Compound; Space group; Method; Formation energy per P atom by the RPA [eV]
Mo1 P2 Ru3; Pmc21; derived from the RPA on formation and cohesion (on r2SCAN's orbitals); -1.49
Mg1 Ni3 P2; C2/m; derived from the RPA on formation and cohesion (on r2SCAN's orbitals); -1.62